Crystal & Space group & Case & Method & Remark & Result \\
\hline
Si(100)-(2×1):Cl with one Cl per dimer atom & - & reaction Cl* + SiH4 → H* + SiH3Cl, slab cell with a surface area of 1.18 nm² & HSE06-D3(BJ)//r²SCAN+rVV10 & not checked against measurements; the gaseous product is hardly bound there & reaction energy from the separated reactants to the adsorbed products 0.02 eV \\
clean (110) facet of W & - & reaction HfCp(NMe2)3 → Hf(C5H5)(NMe2)2* + NMe2* (HfCp(NMe2)3 = (cyclopentadienyl)tris(dimethylamido)hafnium) at a full inhibitor layer of benzotriazole (bound by benzotriazole → C6H5N3*; 2.0 per nm²), in-plane cell area 1.48 nm², pressure of the gas 10 Pa & transition-state theory on r²SCAN+rVV10 & not checked against measurements; an unconfirmed saddle; with estimated vibrations & log10(ν / s⁻¹) of the reaction out of the adsorbed state at 250 °C 8.2; log10[k(250 °C)/s⁻¹] for the adsorbed precursor state reacting -16.0 \\
monoclinic HfO2(010) between W(110) electrodes & - & W atom (bonded to 1 O at 2.04 Å and 10 W at 2.63 to 3.36 Å; in the electrode's outer plane) in a stack & PBEsol ΔSCF on r²SCAN geometries & atoms' shifts narrowly missed their lab check; one small model of the interface & W 4f7/2 BE (vs. E$_F$, calibrated to one measured line) 31.26 eV; E$_B$(W 4f) − mean E$_B$(W 4f, electrode interior) 0.17 eV; initial-state W 4f CLS (vs. electrode interior average) 0.25 eV; final-state term of ΔE$_B$(W 4f) relative to the mean E$_B$ in the electrode interior -0.08 eV \\
Pd$_2$Al$_3$ & P-3m1 & chlorine displaced off-center from the aluminum lattice site, Al(2d) site & r²SCAN + defect scattering theory & not checked against measurements & average residual resistivity per at.% over crystal directions, dilute limit 27.4 μΩ cm per at.%; a-axis residual resistivity per atomic percent in the dilute limit 22.6 μΩ cm per at.%; out-of-plane (c-axis) residual resistivity per at.%, dilute limit 36.9 μΩ cm per at.% \\
aqueous cleavage of the Si-O bond of Si(C2H5)(OH)2-OSiH3 (a cluster model of a low-k film or a silane's monolayer) by water & - & 3 additional explicit water molecules, pure water, associative mechanism & LC-ωPBE-D3(BJ)/SMD//B3LYP-D4 & this method missed its lab check & reactant-complex free energy at 25 °C, referenced to the free reactants 15.2 kJ/mol; ΔG of the adduct intermediate with respect to the separate reactants at 25 °C 111.0 kJ/mol; G(product complex) − G(separated reactants) at 25 °C 30.7 kJ/mol \\
gaseous Si(NHiPr)(NMe2)3 & - & - & PBE0-D3(BJ) & - & shortest Si–N bond distance between the central atom and a ligand 1.715 angstrom; longest silicon-nitrogen distance from centre to ligand 1.720 angstrom; q$_{IAO}$ of the central Si 1.49 e; q(Si) of the central atom from Bader analysis 3.16 e \\
the aqueous cleavage of the Ge-Si bond of GeH(SiH3)F-SiH3 (a cluster model of SiGe) by water & - & 3 further explicit waters, in pure water, associative path & ωB97M-V/SMD//B3LYP-D4 & this method missed its lab check; no saddle was found, so a constrained structure stands in for it & ΔE‡_el (separated reactants → TS1, Ge-O bond formation) -20.3 kJ/mol \\
AlI$_2$ + I⁻ channel of DEA to gaseous AlI$_3$ & - & - & B2GP-PLYP-D3(BJ)//ωB97X-D3(BJ) & not checked against measurements & thermochemical onset at 0 K 0.40 eV \\
amorphous InGaZnO4 (cooled at 270 K/ps) & - & In atom (bonded to 5 O; 2.84 Å from the defect) at interstitial H (charge -1; as a hydroxyl; nearest metals Zn at 2.4 Å, Zn at 2.5 Å, In at 2.7 Å, In at 2.8 Å and Ga at 3.2 Å) & LAK on r²SCAN geometries & such values missed their lab check, which had only other elements; a learned potential made the glass; metals trap two of the electrons, and in HSE06 such forms are almost never as stable as charge +1 & QCC C_Q for In-115 -156 MHz \\
polar orthorhombic (Pca21) ZrO$_2$ with Gd on 6.25% of the cation sites and compensating vacancies on 1.56% of the O sites & - & (001)-oriented film, ε = -1% (biaxial), one Zr$_{30}$Gd$_2$O$_{63}$ special quasirandom structure, monodomain, x1 along the long cell axis, x3 along P referenced to fluorite & PBEsol & not checked against measurements & e31 piezoelectric coefficient 0.12 C/m²; e32 piezoelectric coefficient -1.56 C/m²; e15 piezoelectric coefficient 0.07 C/m²; e24 piezoelectric coefficient 1.01 C/m² \\
molybdenum & Im-3m & Ge$_{\mathrm{Mo}}$ & r2SCAN & - & relaxation volume in a 216-site supercell -1.6 Å3; nearest defect atom–Mo distance 2.76 angstrom; Bader charge of the Ge defect atom -0.57 e \\
amorphous indium gallium zinc oxide with an atomic ratio of In:Ga:Zn = 3:1:2 & - & O atom (bonded to 1 In, 1 Ga and 2 Zn; 2.99 Å from the defect) at an O vacancy holding one H (charge +1; as H on metal; the missing O was bonded to 2 In and 2 Zn; nearest metals Zn at 1.9 Å, In at 2.1 Å, In at 2.9 Å, Zn at 3.1 Å and Ga at 3.1 Å) & r2SCAN & such values missed their lab check; a learned potential made the glass & ¹⁷O quadrupole coupling constant (C_Q) 2.86 MHz; EFG asymmetry parameter η 0.81 \\
gas-phase reaction SnCl4 + H2O → SnCl3(OH) + HCl & - & - & r²SCAN-D4//PBE0-D3(BJ) & not checked against measurements & reaction enthalpy at 298 K 52.4 kJ/mol \\
polar o-phase of ZrO$_2$ (Pca2₁) & - & (001) film at 0% in-plane biaxial strain, single-domain switching via the tetragonal structure & LDA & the same calculation in r2SCAN+rVV10 missed its lab check; real films switch at far lower fields & intrinsic coercive field from the maximum slope of the switching path, forward 11.1 MV/cm; E$_c$,int from the path's maximum slope, backward direction 11.7 MV/cm \\
gas-phase dissociative electron attachment e⁻ + Se(iPr)Cl → Se(iPr) + Cl⁻ & - & - & B2GP-PLYP-D3(BJ)//ωB97X-D3(BJ) & not checked against measurements & thermochemical onset at 0 K -0.87 eV \\
Tc + La system (two neutral atoms in free space) & - & lowest-energy electronic solution found, vs. two non-interacting atoms & scalar-relativistic r²SCAN & not checked against measurements; r2SCAN's free Tc atom has a configuration that isn't the lowest in CCSD(T); r2SCAN's free La atom has a configuration that isn't the lowest in CCSD(T) & pair potential V(r) at r = 1.8 Å -1.195 eV; pair potential V(r) at r = 2 Å -3.918 eV \\